Simulation summary

r2SCAN run on cubic antiperovskite Ba3SnO, substitutional Ge on the Sn site, substitution level 1/7 finished: lattice parameter a = 5.456 Å, average nearest-neighbor distance at the 12-coordinate dopant site = 3.827 Å, ΔV/V (per-atom volumes) = -0.684 %
r2SCAN run on In3Se2 in R-3m, P substituting for Se, 1 in 14 finished: lattice parameter a = 4.096 Å, cell length c = 27.33 Å, average nearest-neighbor distance at the 6-coordinate dopant site = 2.797 Å, ΔV/V (per-atom volumes) = -1.879 %